Simulation summary

Crystal, Space group, Case, experimental value, Theory, Remark, Result
Co2PtNiAl4, #38, -, -, SevenNet-0 (machine-learned potential), -, volume 12.6 Å³ per atom
W2Co3Mo3, #5, -, -, TPSS, -, calculated band gap 0.00 eV
TaSe2, #194, -, -, optB88-vdW, -, formation energy -0.85 eV per atom
rocksalt TaC, #225, "(110) facet, film 9.5 angstroms in thickness", -, DFT (PBE), -, density of states within about 0.2 eV of the Fermi level 0.365 states/eV per atom
ordered PbS0.4Se0.6, #139, "(100) facet, film 4.3 angstroms in thickness", -, DFT (PBE), -, electron affinity 3.19 eV
orthorhombic ZnSb, #61, "(100) facet, film 9.4 angstroms in thickness", -, DFT (PBE), -, surface energy 0.33 J/m²
alpha-quartz SiO2, P3121, "(0001) surface, 12.7 Å film", "SiO2 (quartz, P3121): mean surface energy 0.78 J/m² (powder)", PET-OMat-S (machine-learned potential), -, surface energy 2.24 J/m²
rocksalt CdO, -, "phosphorus on the oxygen site (P_O), substituted fraction x = 1/16", -, vdW-DF-C09, doubtful: it includes the strain energy of another functional's geometry, substitution energy 4.56 eV
2H ε-GaSe, -, "2D sheet, 1-layer", -, PET-OMat-S+D3(BJ) (machine-learned potential), -, cleavage energy 0.30 J/m²
NaCaHSiO4, #4, -, -, DFT (PBE), -, calculated widest gap near the Fermi level 4.746 eV; calculated gap between filled and empty levels 4.746 eV
chalcopyrite AgInSe2, #122, "(110) facet, film 6.4 angstroms in thickness", -, r2SCAN meta-GGA, -, mean distance to the nearest neighbour 2.558 Å; distance between the film's outermost nuclei 5.037 Å; shortest distance between two atoms 2.507 Å
GeSb2S2Te2, #160, "neutral germanium vacancy (V_Ge), vs. pure elements, 28 atoms/cell", -, rev-vdW-DF2, -, formation energy 1.52 eV
Ga4TaNb3O16, I-42m, -, -, DFT (PBE), doubtful: it includes the strain energy of another functional's geometry, energy of mixing from GaNbO4 and GaTaO4 in the I-4m2 structure 0.242 meV/atom
BiScSeTe2, -, "neutral selenium on the tellurium site (Se_Te) (next to 2 Bi and 1 Sc) in a sheet, 20-atom supercell", -, DFT (PBEsol), -, height between the outermost atoms 7.061 Å; mean outward shift of the defect site's first shell of neighbours -0.027 Å; largest shift of a host atom 0.087 Å
beta-Sn3N4, #176, -, "Sn3N4 (γ, spinel, Fd-3m): band gap 1.55 eV", HSE06@PBE, -, calculated smallest direct gap 1.299 eV
LiAlS2, #160, "magnesium on the aluminum site (Mg_Al), substituted fraction x = 1/7", -, DFT (PBEsol), "doubtful: the moment doesn't fit the electron count, so bands are partly filled on this k-mesh", net spin moment of the cell 0.563 μB; largest spin moment on one atom 0.116 μB
Heusler LiPd2Ge, -, "(110) facet, film 6.4 angstroms in thickness", -, DFT (PBE), doubtful: it includes the strain energy of another functional's geometry, surface energy 0.95 J/m²
wurtzite BP, #186, -, "BP (zincblende, F-43m): band gap 2.1 eV (300 K)", RPBE, -, calculated band gap 1.24 eV
NiO, R-3m, "neutral Ni vacancy, 28-atom cell", -, DFT (PBE), -, net spin moment of the cell 0.001 μB; largest spin moment on one atom 1.359 μB
ScInAl2O6, R3, -, -, r2SCAN meta-GGA, -, mean electron effective mass 0.45 electron masses
HfSe2, P21/c, "(001) surface, 16.2 Å film", -, DFT-LDA, -, electron affinity 4.78 eV
Mg2PBr, #187, -, -, DFT (PBEsol), doubtful, static dielectric constant 12.1
ordered Mg0.5Zn0.5O, #156, "(11-20) facet, film 4.9 angstroms in thickness", -, DFT (PBEsol), -, ionization potential 5.74 eV
Mo2SeTe3, Pm, "sheet, 2 layers", -, DFT-LDA, doubtful, work function 4.71 eV
MoSi, #198, "gallium on the silicon site (Ga_Si), 6.25% Ga doping", -, DFT (PBE), "doubtful: the average over energy may be far from the value at the Fermi level itself, and can even change the other way", density of states within about 0.4 eV of the Fermi level 0.665 states/eV per atom
cubic SrSi2, -, "(001) facet, film 4.9 angstroms in thickness", -, revPBE, -, work function 2.84 eV
hP12-WB2, P63/mmc, "neutral W vacancy, 48-atom cell, B-rich", -, DFT (PBEsol), -, formation energy 1.30 eV
SnSiO4, P21, "P substituting for O (site 7 of 8), 1 in 16", -, DFT (PBE), -, lattice constant a 7.637 Å; lattice constant b 7.561 Å; lattice constant c 7.630 Å; mean distance from the doped site to its nearest neighbour 2.267 Å; change in volume per atom 0.487 %
YSc5N6, #164, "oxygen on the nitrogen site (O_N) (site 3 of 3), 16.7% O doping", -, DFT (PBE), -, lattice constant a 3.237 Å; lattice constant c 15.88 Å; mean distance from the doped site to its 6 nearest neighbours 2.324 Å; change in volume per atom -0.321 %
alpha-Ga2O3, -, "(0001) facet, film 11.2 angstroms in thickness", Ga2O3 (C2/m): electron affinity 4 eV (approximate), PBE+D4, -, electron affinity 4.02 eV
ordered InSe0.5S0.5, #160, "2D sheet, 2-layer-thick film", -, HSE06@PBE, doubtful, ionization potential 6.45 eV
ScTaInC, #186, +0.8% biaxial strain in the (0001) plane, -, DFT (PBEsol), -, lattice constant a 3.232 Å; lattice constant c 14.58 Å